monoclinic HfO₂, complex of substitutional Sr on the Hf site and an O vacancy, charge 0, on the O site with 3 Hf at 2.04 to 2.14 Å, atom: O with 2 Hf at 1.95 to 2.05 Å and 1 Sr at 2.27 Å, 2.3 Å from the defect by HSE06 ΔSCF on r2SCAN geometries (remark: such values missed their lab check) → O 1s BE shift referenced to the same crystallographic site in the pristine host -0.73 eV, O 1s core-level binding energy shift relative to the average over O sites in the perfect crystal -0.99 eV
a-In-Zn-O (cation ratio In:Zn = 1:2), O atom (neighbours Zn at 1.97 Å (which has 4 O), Zn at 2.06 Å (5 O), In at 2.17 Å (6 O), Zn at 2.41 Å (4 O); 2.59 Å from the defect) at an O vacancy with one H 2.6 Å away (charge -1; as H on metal; the missing O was bonded to 2 In and 1 Zn; the metals nearest to the vacant site are Zn at 1.7 Å, In at 1.7 Å, In at 1.9 Å, In at 3.2 Å and Zn at 3.7 Å) by HSE06 ΔSCF on r2SCAN geometries (remark: not checked against measurements; a learned potential made the glass; metals trap two of the electrons, and in HSE06 such forms are almost never as stable as charge +1; without the cell's charged background, about 0.2 eV higher per unit of positive charge) → core-electron binding energy shift ΔCEBE of O 1s from the O mean in the defect-free film -0.73 eV
TiN(001)/a-SiO₂/TiN(001) stack with 1.7 extra O atoms per nm², O atom (bonded to 1 Si at 1.59 Å and 1 Ti at 1.88 Å with an angle of 148°; 3.2 Å from the defect's centre; 2.1 Å into the amorphous SiO2 from the electrode's outer plane) at O on N's site (in the electrode's outer plane) in a stack by r2SCAN ΔSCF (remark: atoms' shifts narrowly missed their lab check; one small model of the interface; the shift's zero is unsure by a few tenths of an eV) → O 1s BE shift (reference: mean peak position in defect-free amorphous SiO₂, 3–5.5 Å from the metal) -1.79 eV
hydroxylated α-Al₂O₃(0001) surface with 5.1 terminal and 5.1 bridging OH groups per nm², O atom (bonded to C, and to Al of the surface) of intact adsorbed acetic acid, adsorbed at a surface density of 0.73 × 10¹⁴ per cm² by PBEsol ΔSCF on r2SCAN+rVV10 geometries (remark: not checked against measurements; a bond of the surface opens) → O 1s binding energy shift relative to O bonded to C in gas-phase AcOH 0.99 eV
bare Mo(110), O atom (bonded to C and Ti, and to Mo of the surface; one of 2 alike) of intact adsorbed Ti(OiPr)4, coverage 0.65 per nm² by RPBE ΔSCF on r2SCAN+rVV10 geometries (remark: not checked against measurements) → core-level O 1s binding-energy shift (relative to O bonded to C and Ti in gaseous Ti(OiPr)4, after adding the adsorbate-free surface's work function) -0.09 eV
amorphous phase of In-Ga-Zn-O with 1:1:4 cation stoichiometry, O atom (neighbours Ga at 1.88 Å (which has 4 O), Zn at 2.00 Å (4 O), In at 2.21 Å (6 O), Zn at 2.35 Å (4 O)), sample 6, generated by quenching, no defect introduced by HSE06 ΔSCF on r2SCAN geometries (remark: not checked against measurements; a learned potential made the glass) → core-electron binding energy shift ΔCEBE of O 1s from the O mean in the defect-free film 0.38 eV
amorphous phase of In-Ga-Zn-O with 1:4:1 cation stoichiometry, hydroxyl's O at interstitial H (charge +1) by r2SCAN ΔSCF (remark: a learned potential made the glass; without the cell's charged background, about 0.2 eV higher per unit of positive charge; some sites include a lasting rearrangement of the glass) → O 1s XPS binding energy shift from the oxygen average of the defect-free film, mean of the 3 sites coordinated to 1 In and 2 Ga 1.47 eV, average O 1s chemical shift for oxygen bonded to 1 In, 1 Ga and 1 Zn (4 sites, relative to the mean oxygen binding energy in the defect-free film) 1.53 eV
baddeleyite (ZrO₂), complex of substitutional Hf on the Zr site and substitutional La on the Zr site, charge -1, atom: O with 2 Zr at 1.98 to 2.09 Å and 1 La at 2.26 Å, 2.3 Å from the defect by HSE06 ΔSCF on r2SCAN geometries (remark: such values missed their lab check) → O 1s BE shift referenced to the same crystallographic site in the pristine host -0.51 eV, O 1s core-level binding energy shift relative to the average over O sites in the perfect crystal -0.76 eV
hydroxylated hexagonal La₂O₃(0001) surface at a coverage of 10.0 OH nm⁻², surface O atom (bonded to H and 2 La, and to Al of the adsorbate; 0.2 Å above the adsorbate-free surface's top heavy atom) beside the adsorbed product of the step O-H* + AlMe3 → O-AlMe2* + CH4, adsorbed at a surface density of 0.83 × 10¹⁴ per cm² by PBEsol ΔSCF on r2SCAN+rVV10 geometries (remark: its lab check passed, but had no case like this; one of several forms of this termination; the surface is metastable, as it has a lower form; the substrate's O line converged slowly; the product may have lower forms; a little less sure, as it converged slowly) → ΔBE(O 1s) vs. the substrate peak 3.08 eV
amorphous Ga-Zn oxide (Ga:Zn = 5:1), O atom (neighbours Ga at 1.88 Å (which has 5 O), Ga at 1.93 Å (4 O), Ga at 1.94 Å (4 O); 2.35 Å from the defect) at interstitial H (charge -1; as H on metal; nearest metals Ga at 1.7 Å, Ga at 1.9 Å, Ga at 2.7 Å, Ga at 3.3 Å and Ga at 3.4 Å) by r2SCAN ΔSCF (remark: not checked against measurements; a learned potential made the glass; usually not the lowest form at this charge; without the cell's charged background, about 0.2 eV higher per unit of positive charge) → core-electron binding energy shift ΔCEBE of O 1s from the O mean in the defect-free film -0.36 eV
(101) surface of α-cristobalite SiO₂ with a single-silanol density of 4.9 nm⁻², O atom (in C4H10GaO3; bonded to O and C) of the adsorbed product of the step O-GaEt2* + O3 → O-GaEt(OOOEt)* (earlier: GaEt3 binds at O-H and loses Et as C2H6), adsorbed at a surface density of 0.61 × 10¹⁴ per cm² by r2SCAN ΔSCF on r2SCAN+rVV10 geometries (remark: not checked against measurements; the product may have lower forms) → O 1s BE shift (reference: O attached to O in O₃ vapor) -3.06 eV, oxygen 1s binding energy shift excluding final-state relaxation (measured from O bonded to one neighbouring O in O₃ vapour) -1.43 eV, final-state contribution ΔE_final to the O 1s BE shift from O bonded to a neighboring O in gaseous O₃ -1.63 eV
a-In-Ga-O (cation ratio In:Ga = 1:5), O atom (neighbours Ga at 1.82 Å (which has 4 O), Ga at 1.86 Å (5 O), Ga at 2.10 Å (5 O); 2.21 Å from the defect) at an O vacancy (charge +2; the missing O was bonded to 3 Ga; nearest metals Ga at 2.0 Å, Ga at 2.0 Å, Ga at 2.3 Å, Ga at 2.8 Å and Ga at 3.0 Å) by HSE06 ΔSCF on r2SCAN geometries (remark: not checked against measurements; a learned potential made the glass; without the cell's charged background, about 0.2 eV higher per unit of positive charge) → core-electron binding energy shift ΔCEBE of O 1s from the O mean in the defect-free film 0.49 eV
pristine Cu₂O (111) facet, O atom (in C11H19O2; bonded to C, and to Cu of the surface; one of 2 alike) of reacted 2,2,6,6-tetramethyl-3,5-heptanedione (enol) (split into C11H19O2 (on Cu) and H (on O)), adsorbed at a surface density of 0.81 × 10¹⁴ per cm² by r2SCAN ΔSCF on r2SCAN+rVV10 geometries (remark: not checked against measurements; another termination may be more stable; the surface is metastable, as it has a lower form; includes a rearrangement of the slab; other products may be lower; less sure, as electrons probably drifted into a level that the hole pulls down) → core-level O 1s binding-energy shift (relative to O bonded to C in gaseous Hthd) -0.15 eV, final-state (screening) part of the O 1s shift (relative to O bonded to C in gaseous Hthd) -1.79 eV
amorphous phase of In-Ga-Zn-O with 4:2:3 cation stoichiometry, O atom (neighbours Ga at 1.87 Å (which has 4 O), In at 2.13 Å (4 O), In at 2.28 Å (6 O), In at 2.40 Å (6 O); H at 2.15 Å; 2.15 Å from the defect) at an O vacancy with one H 2.2 Å away (charge -1; as H on metal; the missing O was bonded to 2 In and 2 Ga; the metals nearest to the vacant site are In at 1.5 Å, Zn at 1.7 Å, In at 2.3 Å, Ga at 2.8 Å and Ga at 3.7 Å) by HSE06 ΔSCF on r2SCAN geometries (remark: not checked against measurements; a learned potential made the glass; metals trap two of the electrons, and in HSE06 such forms are almost never as stable as charge +1; without the cell's charged background, about 0.2 eV higher per unit of positive charge) → core-electron binding energy shift ΔCEBE of O 1s from the O mean in the defect-free film -0.19 eV